Computed values

## monoclinic InGa2BP4 (Pm)
r2SCANh results
remark: doubtful: it includes the strain energy of another functional's geometry
energy of mixing from Ga3BP4 and In3BP4 in the Pmm2 structure: 25.97 meV/atom